Computed values

Crystal, Symmetry, Method, Elastic constant (C11) [GPa], Elastic constant (C12) [GPa], Elastic constant (C13) [GPa], Elastic constant (C22) [GPa], Elastic constant (C23) [GPa], Elastic constant (C33) [GPa]
Pd5 Sb1, Cmmm, DFT-r2SCAN, 210, 151, 135, 202, 167, 210